compound  symmetry  case  theory  remark  result
an interstitial O2 molecule in amorphous Ga-Zn oxide (Ga:Zn = 2:1)  -  charge -1, as a superoxide ion, with O bonded to Zn at 2.26 Å, and O bonded to Ga at 2.13 Å, Zn at 2.28 Å  r²SCAN  a learned potential made the glass  bond distance R_O–O 1.322 Å; harmonic frequency of the defect's highest localized mode with the host clamped 1193 cm-1; average partial charge of that oxygen from Bader analysis -0.39 e
HfF4(100) with a single HfF4 unit added  -  reaction Hf* + 4 F* + 4 Hacac(g) → Hf(acac)4(g) + 4 HF(g) at the added Hf atom (originally bonded to 6 F), 1.52 nm² cell  r²SCAN+rVV10  this method missed its lab check on which materials etch  overall reaction energy per atom removed 2.07 eV
HfZrO4  P21  As on Hf's site, an ordered alloy, with the pure elements as reservoirs  HSE  a hybrid suits this metal reservoir poorly; not checked against measurements  formation energy with the Fermi level at midgap 8.27 eV; most stable charge state with the Fermi level at midgap -1 e; formation energy (charge +1, Fermi level at VBM) 6.03 eV; formation energy (charge -1, Fermi level at VBM) 11.14 eV
TiO2:In,W (rutile, 2 In_Ti + 1 W_Ti in 8 f.u.)  -  lowest arrangement found, stress-free, space group Imm2, the ideal rutile cell's axes a ≤ b  PBEsol on r²SCAN+rVV10 geometries  this method missed its lab check  aa component of the electronic dielectric tensor 5.84; electronic dielectric constant ε∞ along b 5.84; ε∞ (E ∥ c) 6.56
amorphous InGaZnO4  -  O atom (bonded to 2 In and 1 Zn; to 3 In and 1 Zn without the defect; 2.78 Å from the defect) at interstitial H (charge -1; as H on metal; nearest metals In at 1.8 Å, In at 1.9 Å, Ga at 3.1 Å, Ga at 3.2 Å and Zn at 3.4 Å)  HSE06 on r²SCAN geometries  such values missed their lab check; a learned potential made the glass; usually not the lowest form at this charge; includes a lasting rearrangement of the glass  ¹⁷O C_Q 5.61 MHz
Cu (111), bare  -  reaction [C4H9S]* + Zr(NMe2)4 → NMe2* + [C4H9S]Zr(NMe2)3* (Zr(NMe2)4 = tetrakis(dimethylamido)zirconium) at a full inhibitor layer of butanethiol (bound by BuSH → C4H9S* + ½ H2; 6.1 per nm²), 1.48 nm² cell, gas at 10 Pa  transition-state theory on optB88-vdW//r²SCAN+rVV10  not checked against measurements; a higher saddle may lie on the way; a product has no bond to the surface, and might desorb; a surface atom is drawn up, over an unknown barrier; an inhibitor lifts off the surface, over an unknown barrier; from a constrained structure, not a true saddle; the product can fall back, so it assumes a further step that takes 1 s; with estimated vibrations  log10 of the net rate per site in s⁻¹ at 150 °C, ignoring competing reactions -36.0; log10 of the net rate per site in s⁻¹ at 250 °C, ignoring competing reactions -32.5; log10 of the net rate per site in s⁻¹ at 350 °C, ignoring competing reactions -30.0
YNi3Ga2  P6/mmm  r2SCAN structure  LAK + Boltzmann transport with a constant mean free path  the same calculation in r2SCAN missed its lab check; the mean Hall coefficient's sign depends on the scattering that is assumed; so anisotropic that a polycrystal's value can lie far from the mean  normal Hall coefficient at 295 K (low field along a, negative for n-type conduction) -2.50 ×10⁻¹⁰ m³/C; 295 K low-field ordinary Hall coefficient (B along c, electrons negative, holes positive) -6.05 ×10⁻¹⁰ m³/C; orientationally averaged weak-field ordinary Hall coefficient at 295 K -3.68 ×10⁻¹⁰ m³/C
bare C54-TiSi2(001) slab  -  reaction Hf(NMe2)4 → C8H23HfN4* + H* (by C-H scission; Hf(NMe2)4 = tetrakis(dimethylamido)hafnium) at a full inhibitor layer of trimethoxy(propyl)silane (bound by Si(nPr)(OMe)3 → SiC5H13O2* + CH3O*; 1.3 per nm²), 1.57 nm² cell  optB88-vdW//r²SCAN+rVV10  not checked against measurements; the slab has a lower form  reaction energy before product desorption, relative to the separated reactants -0.16 eV
LiCu2P2  I4/mmm  r2SCAN structure  LAK + Boltzmann transport with a constant mean free path  the same calculation in r2SCAN missed its lab check  effective carrier density derived from the magnitude of the averaged Hall coefficient at 295 K 2.68 ×10²² cm⁻³; ratio of Hall mobility to mean free path (in nm) at 295 K 1.35 cm2/V·s
the reaction Ru(CH3CH(CH2)CH3)Cl3* + H* → RuCl3* + CH3CH(CH3)CH3* on Al-terminated RuAl(100)  -  -  optB88-vdW//rev-vdW-DF2  this method puts whole depositions too far uphill; a bond is so stretched that an adsorbate may be little more than its pieces  reaction energy at infinite separation of the adsorbed species 0.20 eV
W (110), bare  -  reaction HfCp(NMe2)3 → Hf(C5H5)(NMe2)2* + NMe2* (HfCp(NMe2)3 = (cyclopentadienyl)tris(dimethylamido)hafnium) at a full inhibitor layer of benzotriazole (bound by benzotriazole → C6H5N3*; 2.0 per nm²), 1.48 nm² cell  rev-vdW-DF2//r²SCAN+rVV10  not checked against measurements  reaction energy before product desorption, relative to the separated reactants 0.61 eV
gas-phase EI fragmentation NH2OH + e⁻ → [HONH]⁺ + H + 2e⁻  -  parent molecule: hydroxylamine  B2GP-PLYP-D3(BJ)//ωB97X-D3(BJ)  this method's mean absolute error is over its lab check's limit  thermochemical reaction threshold ΔE(0 K) 13.05 eV
pristine Ru(0001) after an uptake of 4.0 H atoms nm⁻²  -  recoil ejection of H from the surface, kick along the outward normal to the H atom, which has 3 H-Ru bonds to the surface and is outermost, 0.76 nm² cell at 0 K  r²SCAN molecular dynamics  this method missed its lab check on differences between elements' cohesive energies  threshold energy for recoil ejection 3.03 eV; ratio of the recoil energy threshold to the removal energy with atoms held fixed 1.00
pyrrole adsorbed on α-cristobalite SiO2(101) with 2.4 OSiMe3 and 2.4 OH per nm²  -  coverage 0.61 per nm², intact  r²SCAN+rVV10  one of several forms of this termination  q_ads (Bader, net) 0.01 e; vacuum level shift ΔE_vac due to adsorption 0.23 eV
polar o-Hf0.5Zr0.5O2 with 6.25% of the cations replaced by Ge  -  (001) film at +1% biaxial strain, one quasi-random Hf15Zr15Ge2O64 cell, uniform polarization reversal with the polar and spacer layers swapping roles  r²SCAN+rVV10  not checked against measurements; the path passes a structure below both polar states  activation barrier for ferroelectric switching 13.3 meV per formula unit
Ta(N(CH3)2) adsorbed on N-terminated ε-TaN(10-11)  -  -  optB88-vdW//rev-vdW-DF2  the same calculation in rev-vdW-DF2 missed its lab check  formation energy referenced to solid Ta and gas-phase CH4, NH3 and H2 1.12 eV
the reaction CH3CO* → CH3* + CO* on Mo(110)  -  -  rev-vdW-DF2  not checked against measurements  reaction energy at infinite separation of the adsorbed species 0.00 eV
the gas-phase addition MoO2Br2 + SiH2Cl2 → MoO(SiH2ClO)Br2Cl  -  -  ωB97M-V//ωB97X-D3(BJ)  not checked against measurements  H(products) − H(reactants) at 298 K -13.9 kJ mol⁻¹; ΔG_rxn (100 °C, 1 bar) 49.9 kJ mol⁻¹; ΔG_rxn (200 °C, 1 bar) 68.1 kJ mol⁻¹; ΔG_rxn (300 °C, 1 bar) 86.2 kJ mol⁻¹; ΔG_rxn (400 °C, 1 bar) 104.3 kJ mol⁻¹
initially bare rutile TiO2(110) surface at HCl coverage of 2.6 nm⁻²  -  1.15 nm² cell  rev-vdW-DF2//r²SCAN+rVV10  sensitive to the slab's thickness  surface-modification-induced change in vacuum level relative to the electrostatic potential at the slab center 0.38 eV
anti-ThCr2Si2-type La2BiO2  -  r2SCAN structure  GGA-PBEsol  -  ρ₀λ product along a (constant mean free path approximation) 19.4 ×10⁻¹⁶ Ω m²; ρ₀λ product along c (constant mean free path approximation) 15900 ×10⁻¹⁶ Ω m²; ρ·λ (constant-MFP model, with ρ taken as 3/Tr σ) 29.0 ×10⁻¹⁶ Ω m²
the gas-phase dissociative ionization e⁻ + InOCl → InO + Cl⁺ + 2 e⁻  -  -  PBE0-D3(BJ)//ωB97X-D3(BJ)  not checked against measurements  thermochemical reaction threshold ΔE(0 K) 16.11 eV
Si(100)-(2×1):H with one H per dimer atom  -  inhibitor layer of acetic acid (bound by AcOH + H* → C2H3O2* + H2), 1.18 nm² cell  ωB97M-V//r²SCAN+rVV10  r2SCAN+rVV10 missed its lab check on layers' densities and losses; this layer may not form  reaction energy per additional molecule on increasing the coverage from 5.1 to 5.9 nm⁻² -0.71 eV; reaction energy per additional molecule on increasing the coverage from 5.9 to 6.8 nm⁻² -0.78 eV
Li–W pair (neutral atoms, isolated)  -  lowest electronic state found, relative to the separate atoms  scalar-relativistic PBE0  not checked against measurements; lacks spin-orbit coupling, which matters here  interaction energy ΔE_int at 2.2 Å -0.812 eV
H2S adsorbed on 4H-SiC(0001) with monolayer H termination of the top Si atoms  -  coverage 1.02 per nm², intact  CCSD(T)-corrected RPA+rSE//r²SCAN+rVV10  not checked against measurements  E_ads (negative for stable adsorption) -0.11 eV
HfSiO4  I41/amd  complex formed by H in an interstitial position and the Hf vacancy (H_i–V_Hf), in its lowest form at each charge  r²SCAN  not checked against measurements  transition level (-1/-3) above Ev 0.98 eV; pressure coefficient of ε(-1/-3) − EV 15 meV/GPa; ∂(E_CBM − ε(-1/-3))/∂P 9 meV/GPa
substitutional Mn on the W site with an adjacent H adatom in freestanding single-layer 2H-WS2  -  -  r²SCAN+rVV10  such values missed their lab check  double acceptor level (-1/-2) above Ev 2.78 eV; double acceptor level (-1/-2) below Ec -0.80 eV; CTL (-1/-2) w.r.t. vacuum -3.18 eV
gas-phase dissociative electron attachment e⁻ + Ta(NtBu)(NH2)2 → Ta(NH2)2 + NtBu⁻  -  -  PBE0-D3(BJ)//ωB97X-D3(BJ)  not checked against measurements  thermochemical reaction threshold ΔE(0 K) 5.78 eV
1,3-cyclohexadiene/Rh(111) adsorption system  -  chd: 1,3-cyclohexadiene  optB88-vdW//rev-vdW-DF2  the same calculation in rev-vdW-DF2 missed its lab check on binding energies  harmonic ΔG_ads at 200 °C, 10 Pa -0.95 eV; harmonic ΔG_ads at 300 °C, 10 Pa -0.66 eV; harmonic ΔG_ads at 400 °C, 10 Pa -0.37 eV
YAG (Y3Al5O12)  -  B incorporated on the O sublattice (BO), in the growth that favours it most, with chemical potentials relative to the elements of -0.37 eV for B and -5.5 eV for O  r²SCAN with HSE06 band edges  an unsure finite-size correction; not checked against measurements  formation energy (charge +5, Fermi level at VBM) -12.74 eV; formation energy (charge +4, Fermi level at VBM) -9.06 eV; formation energy (charge +3, Fermi level at VBM) -7.17 eV; formation energy (charge -3, Fermi level at VBM) 22.03 eV; formation energy with the Fermi level at midgap 2.21 eV
atomic Rh adlayer on Al/Rh-terminated RhAl(110)  -  1.01 nm² cell  rev-vdW-DF2  -  work function for an areal density of 1.0 adsorbates per nm² 4.81 eV; average net Bader charge on each adsorbate at 1.0 nm^-2 -1.00 e; work function for an areal density of 15.8 adsorbates per nm² 5.35 eV; average net Bader charge on each adsorbate at 15.8 nm^-2 -0.37 e
monoclinic Ga2O3  -  P incorporated on the Ga sublattice (PGa), on the 4i site with 4 O neighbours at a mean 1.85 Å, with the pure elements as reservoirs  HSE  not checked against measurements  formation energy with the Fermi level at midgap -2.03 eV; most stable charge state with the Fermi level at midgap 2 e; formation energy (charge +2, Fermi level at VBM) -6.25 eV
short-circuited Ru(0001)/Pca2_1-Hf0.5Zr0.5O2(111)/Ru(0001) heterostructure  -  6 cation planes thick, ordered alloy, hcp Ru strained to fit the film, abrupt single-domain model, polarization counted from cubic fluorite, with W in place of all the outermost cations and 1 O added for each outermost cation at its top interface, at the bottom electrode  PBEsol with a finer k-mesh on r²SCAN+rVV10 geometries  the same calculation in r2SCAN+rVV10 missed its lab check; includes any change in the interface's bonding  ΔΦB for electrons (P away from electrode − P toward electrode) -0.19 eV